gaseous Y(OAc)3⁺, doublet, cation of: tris(acetato)yttrium / ωB97X-D3(BJ) / net Hirshfeld charge on the Y atom 0.94 e / least positive Hirshfeld charge on one acetato ligand -0.19 e / most positive Hirshfeld charge on one acetato ligand 0.41 e / Hirshfeld spin density on Y 0.00 / lowest Hirshfeld spin population on one acetato ligand 0.00 / highest Hirshfeld spin population on one acetato ligand 1